Computed values

[r2SCAN meta-GGA] O-decorated N vacancy near the SiO₂/Si₃N₄ interface, 1.8 Å into the amorphous Si3N4 from interface 1 (remark: one site in one model; not checked against measurements): DFT reaction energy of passivation against O₂ molecules, EF at mid-gap in amorphous Si₃N₄ (negative values exothermic) = -5.10 eV, ΔE_rxn for passivation from H₂O releasing H₂ (exothermic negative), at mid-gap EF of amorphous Si₃N₄ = -2.61 eV
[r2SCAN meta-GGA] vacancy on an As site with O incorporated, near the interface of Al₂O₃ on GaAs(001) with Ga termination, 1.7 Å into the GaAs from interface 1, the upper cation-terminated (001) face of GaAs against Al2O3 (remark: one site in one model; the defect moves or rebonds away from this site; includes a wider rearrangement of the stack; a lower state of another sort isn't counted; not checked against measurements): defect passivation energy with a reservoir of O₂ molecules and a mid-gap Fermi level in GaAs (negative for an exothermic reaction) = -3.19 eV, passivation reaction energy (negative if exothermic) from H2O, releasing H2 (Fermi level at mid-gap of GaAs) = -0.71 eV
[HSE06 hybrid DFT] a Ge dangling bond (backed by three Ge) with added O near the interface of GeO2 on Ge(001), 1.4 Å into the Ge from interface 2 (remark: one site in one model; the site was built around H, so may be tight; a lower structure may be missing; the passivant also bonds to other atoms; not checked against measurements): energy of the passivation reaction with respect to free O₂ molecules, for a Fermi level at the center of the Ge bandgap (negative values exothermic) = -1.89 eV, reaction energy of passivation by H₂O with H₂ released (negative if exothermic), EF at mid-gap of Ge = 0.73 eV